antiperovskite Sc3SnC was studied in r²SCAN, where its formation energy from the elements equals -0.89 eV atom⁻¹.
F1 Hg1 Tl1 in P4mm was studied in optB86b-vdW, where its formation energy from the elements equals -1.07 eV atom⁻¹.
Within r2SCAN+rVV10, ZnSe6 in C2 is found to have a formation energy from the elements of -0.15 eV atom⁻¹.
Br2 Cd2 Cl3 Li1 in P3m1 was studied in r2SCAN+D4, where its formation energy from the elements equals -1.43 eV atom⁻¹.